Calculated properties

Q: What does HSE06+D3 give for a two-dimensional structure of ordered ZrS₀.₅Se₁.₅ (Pmn2₁, #31) (number of layers: 4)?
A: The calculated Eg (direct) is 1.087 eV.